Computed values

PBEsol predicts that CrMoN2 in P-3m1 ((0001) in-plane biaxial strain of -1.2%) (remark: doubtful) has an electronic density of states near the Fermi level (within about 0.2 eV) of 0.665 states/eV per atom and a ⟨v_F⟩ of 4.519 10⁵ m/s.